Simulation summary

| crystal | symmetry | functional | ⟨ħω_p⟩ [eV] |
|---|---|---|---|
| Co3GaTa2 | P6_3/mmc, #194 | r2SCAN, from the Fermi surface | 2.86 |
| Na5Al32Ge4 | P-4m2 | r2SCAN+rVV10, from the Fermi surface | 5.93 |